Computed values

Q: What does HSE06 hybrid DFT give for Al2TiO5 (space group Pnnm, #58) ((010) plane strained biaxially by +2%)?
A: The longest Ti–X distance (X = first-shell neighbor) is 1.825 Å and the out-of-plane strain normal to (010) is -1.580 %.

Q: What does r2SCAN meta-GGA give for Zr4TiTaN6 (space group Amm2) (-1% biaxial strain in the (100) plane)?
A: The longest Ti–X distance (X = first-shell neighbor) is 2.224 Å and the out-of-plane strain normal to (100) is 0.519 %.